Q: What does HSE12s give for a neutral vacancy on the Fe sublattice (site 1 of 3) in Fe5Pt6Ni (Cmmm) (36-atom supercell)?
A: The density of states within about 0.4 eV of the Fermi energy is 0.275 states/eV per atom, the spin polarization near the Fermi level is -28.13 %, the total spin magnetic moment of the cell is 60.2 μB and the max. atomic spin moment ms is 3.884 μB.

Q: What does PET-MAD-S 1.6 (machine-learned potential) give for the (11-20) face of Mg2Pb3S3Se2 (R-3m) (film thickness 8.0 Å)?
A: The surface formation energy is 0.3 J/m^2.

Q: What does DFT-r2SCAN give for a neutral vacancy on the Se sublattice in Cd3S2Se (P63mc) (36-atom supercell)?
A: The mean outward relaxation of the nearest neighbours around the defect is -0.501 angstrom and the maximum host-atom displacement is 0.516 angstrom.

Task: estimate the PET-MAD-S 1.6 (machine-learned potential) result for a neutral Zn vacancy in ZnPo (F-43m) (32-atom cell, Po-rich).
Answer: formation energy 1.1 eV